Calculated properties

| Crystal | Space group | System | Functional | Remark | Result |
|---|---|---|---|---|---|
| intermetallic ScGaAl | Pnma, no. 62 | (010) facet, thickness t = 8.1 Å | HSE | - | DOS near EF (about ±0.2 eV) 0.417 states/eV per atom |
| intermetallic NiCu4Al5 | P4/mmm, no. 123 | (101) facet, thickness t = 5.8 Å | GGA-PBEsol | doubtful | DOS near EF (about ±0.2 eV) 0.429 states/eV per atom |
| intermetallic AgCd | Pm-3m, no. 221 | (110) facet, thickness t = 7.0 Å | GGA-PBEsol | doubtful | DOS near EF (about ±0.2 eV) 0.370 states/eV per atom |
| intermetallic Fe3Ir8 | - | (100)-oriented film, film thickness ~8 Å, {510}-oriented with respect to the parent cubic axes | HSEsol | - | DOS near EF (about ±0.2 eV) 0.531 states/eV per atom; spin polarization near EF -1.49 %; maximum local spin moment 3.589 Bohr magnetons |
| magnesium lanthanum niobium oxide (MgLa2NbO6) | R-3, no. 148 | (11-20) facet, thickness t = 8.6 Å | r²SCAN+rVV10 | - | DOS near EF (about ±0.2 eV) 0.321 states/eV per atom |
| MoPt | P4/mmm | (101) surface, 11.3 Å film | r²SCAN+SOC | - | DOS near EF (about ±0.2 eV) 0.995 states/eV per atom |
| B2 PtAl | Pm-3m | - | r²SCAN | - | DOS near EF (about ±0.2 eV) 0.320 states/eV per atom; Fermi velocity averaged over the Fermi surface 9.709 10⁵ m/s |
| calcium iridium germanide (Ca3Ir2Ge4) | C2/m, no. 12 | (010) facet, thickness t = 8.6 Å | optB88-vdW | - | DOS near EF (about ±0.2 eV) 0.439 states/eV per atom |
| intermetallic Ni5Cu | P4/mmm, no. 123 | (110) facet, thickness t = 6.9 Å | r²SCAN | - | DOS near EF (about ±0.2 eV) 1.189 states/eV per atom; spin polarization near EF -70.34 %; maximum local spin moment 0.879 Bohr magnetons |
| intermetallic SrMg5Pd2 | Immm, no. 71 | (010) facet, thickness t = 12.2 Å | GGA-PBEsol | doubtful | DOS near EF (about ±0.2 eV) 0.519 states/eV per atom |
| titanium aluminum nitride (Ti2AlN) | P6_3/mmc, no. 194 | (10-10) facet, thickness t = 5.1 Å | GGA-PBEsol | - | DOS near EF (about ±0.2 eV) 0.832 states/eV per atom |
| lanthanum silver silicide (LaAg2Si2) | I4/mmm, no. 139 | (100) facet, thickness t = 8.5 Å | GGA-PBEsol | - | DOS near EF (about ±0.2 eV) 0.507 states/eV per atom |
| intermetallic AuGa | P6_3/mmc, no. 194 | - | SCAN+rVV10 | - | DOS near EF (about ±0.2 eV) 0.321 states/eV per atom; Fermi velocity averaged over the Fermi surface 10.99 10⁵ m/s |
| intermetallic Mg3VRh4 | P4/mmm, no. 123 | (110) facet, thickness t = 10.8 Å | SCAN+rVV10 | - | DOS near EF (about ±0.2 eV) 0.535 states/eV per atom; spin polarization near EF -1.76 %; maximum local spin moment 1.461 Bohr magnetons |
| La2Rh2In | P4/mbm | (100) surface, 7.6 Å film | r²SCAN | - | DOS near EF (about ±0.2 eV) 0.436 states/eV per atom |
| intermetallic LaPd2Ga | P6_3/mmc, no. 194 | (10-10) facet, thickness t = 11.4 Å | GGA-PBEsol | - | DOS near EF (about ±0.2 eV) 0.580 states/eV per atom |
| ScCoGe | P-62m | (10-10) surface, 16.5 Å film | LDA | - | DOS near EF (about ±0.2 eV) 0.773 states/eV per atom |
| AuNiSb | F-43m | (110) surface, 10.6 Å film | r²SCAN | doubtful | DOS near EF (about ±0.2 eV) 0.607 states/eV per atom |
| intermetallic Pd3In | P6_3/mmc, no. 194 | - | LDA | - | DOS near EF (about ±0.2 eV) 0.786 states/eV per atom |
| BaZnGa | P63/mmc | - | GGA-PBEsol | - | DOS near EF (about ±0.2 eV) 0.894 states/eV per atom; arithmetic mean of the Voigt and Reuss shear moduli 14.45 GPa; Hill Young's modulus EH 38.48 GPa; c11 63.02 GPa; c12 37.54 GPa; c13 22.28 GPa |
| hafnium niobium nitride (Hf4NbN4) | I4/m, no. 87 | (001) facet, thickness t = 4.5 Å | r²SCAN | - | DOS near EF (about ±0.2 eV) 0.574 states/eV per atom |
| CuZnOS | P3m1, no. 156 | - | r²SCAN | - | DOS near EF (about ±0.2 eV) 0.416 states/eV per atom; Fermi velocity averaged over the Fermi surface 3.620 10⁵ m/s |
| intermetallic MgSc3Pd2 | P4/mmm, no. 123 | (110) facet, thickness t = 11.9 Å | r²SCAN+D3(BJ)-ATM | - | DOS near EF (about ±0.2 eV) 0.833 states/eV per atom |
| Co8Al | I4/mmm | (100) surface, 11.1 Å film | r²SCAN | - | DOS near EF (about ±0.2 eV) 0.744 states/eV per atom; spin polarization near EF -65.18 %; maximum local spin moment 2.070 Bohr magnetons |